Computed values

GFN1-xTB (tight binding) run on hexagonal MoS₂Se₂W (P6̄m2, No. 187), -3.6% equibiaxial strain in (0001), other strain components zero (remark: doubtful: it relaxed to a cell whose proportions differ from the given one's by over 8%; without LO-TO splitting) finished: highest optical phonon frequency at Γ = 459 1/cm
GGA-PBE run on cubic CrRe (Pm3̄m, No. 221), under 16 GPa finished: near-Fermi-level density of states (DOS, window half-width ≈ 0.2 eV) = 1.125 states/eV per atom, average Fermi velocity = 4.713 10⁵ m/s
PET-OMAD-S (machine-learned potential) run on trigonal CdHgSe₄Zn₂ (P3m1, No. 156), ordering with P3m1 symmetry, 30% of pairs unlike finished: relative energy taking the P3m1 atomic ordering with 20% unlike-species pairs as zero = -0.409 meV/atom
GGA-PBE run on AlGaNSb (Pc), +0.5% uniaxial strain along [001] finished: volume = 19 A^3/atom